DFT results

## Li₂PbZn₃Cl₁₂ (P3̄1m)
DFT-r2SCAN results
heat of formation: -1.36 eV per atom

## LiBiO₂(001) surface (P4/nmm)
r²SCAN+rVV10 results
electron affinity (semilocal DFT): 3.06 eV
semi-local DFT ionization potential (IP): 4.31 eV

## MgPd₂In₂Sn (R3m)
DFT (LDA) results
average volume per atom: 20.4 A^3/atom

## zinc-doped GaP with a dopant concentration of 10^17.2 cm⁻³, annealed at 500 °C after growth at 500 °C, an anion share of 0 and a hydrogen partial pressure of 10^−2 bar
HSE (33% exact exchange) defect energies in mass action results
log10 of the free hole concentration p in cm⁻³: 17.07

## RaRh₂ (Fd3̄m)
DFT-r2SCAN results
heat of formation: 0.06 eV per atom

## K₃ThSbO₆ (R3̄c)
DFT-r2SCAN results
mass density: 4.87 g/cm³
ΔE vs. competing phases: 166 meV per atom
atomization energy per atom: 4.80 eV per atom

## HfNb₇B₈S₈ (P3m1)
DFT-r2SCAN results
mass density: 5.50 g/cm³
atomization energy per atom: 6.25 eV per atom
N(EF): 0.19 per eV per atom

## Be-doped BAs (10^18.75 cm⁻³) grown at 900 °C with an anion share of 0.5
HSE (25% exact exchange, 33% in cubic BN) defect energies in mass action results
log10 of the free hole concentration p in cm⁻³: 18.75
base-10 logarithm of the equilibrium solubility in cm⁻³: 19.02
chemical potential excess over saturation: -0.129 eV

## Ta-doped WSe₂ (10^20.7 cm⁻³) grown at 1100 °C with an anion share of 0.55
VASP (PBEsol with hybrid band edges) results
log10 of the free hole concentration p in cm⁻³: 20.70
acceptor ionization energy EA: 0.158 eV
chemical potential excess over saturation: -0.0928 eV

## CsCaZrF₇ (Cmcm)
DFT-r2SCAN results
heat of formation: -3.97 eV per atom

## NiAs-type MgSe (P6₃/mmc)
r²SCAN+rVV10 results
theoretical band gap: 3.12 eV
experimental value: MgSe (zinc blende, F-43m): band gap 4.05 eV (300 K)

## ThScGe (I4/mmm)
DFT-r2SCAN results
heat of formation: -0.72 eV per atom

## V₃Zn₂Ga₂Al₅(001) surface (P4/mmm)
DFT-r2SCAN results
H adsorption energy with the functional used in this calculation: -0.34 eV

## LaIr₂Ge₂ (P4/nmm)
DFT-r2SCAN results
heat of formation: -0.87 eV per atom

## Na₃BaAcO₄ (P1)
DFT-r2SCAN results
mass density: 5.14 g/cm³
atomization energy per atom: 4.51 eV per atom

## BaGe₂H(011̄1) surface (P3m1)
r²SCAN+rVV10 results
surface energy: 0.49 J/m^2

## H|Ge2Si2|CN at −1% strain with 14.5×10¹² holes per cm²
DFT-r2SCAN results
bandgap Stark shift: 119 meV

## NiCuSb₂(0001) surface (P3̄m1), no spin
DFT-PBE results
surface energy: 0.77 J/m^2

## Ca₅Pd₂Ge (I4/mcm)
DFT-r2SCAN results
average volume per atom: 26.5 A^3/atom

## CaSm₂Pd₂ (C2/m)
DFT-r2SCAN results
mass density: 6.90 g/cm³
N(EF): 0.73 per eV per atom

## SiC: 4H-SiC with 1 B, 2 C and 1 O added, and 1 Si removed, in charge state −1, structure a1e57e
DFT-r2SCAN results
energy relative to the starting structure: -2.45 eV

## NbTc(110) surface (Pm3̄m)
DFT-PBE results
surface energy: 2.70 J/m^2

## HfO(TeO₃) (P2₁/c)
DFT-HSE06 results
theoretical minimum direct band gap: 5.09 eV

## CrRhSb (Pnma)
DFT-r2SCAN results
largest site-resolved magnetic moment: 3.69 Bohr magnetons
net magnetization: 0.00 T
unsigned degree of spin polarisation at EF: 0.0 %
magnetic energy difference ΔE = E_other − EFM (lowest-energy other order): -44.5 meV per magnetic atom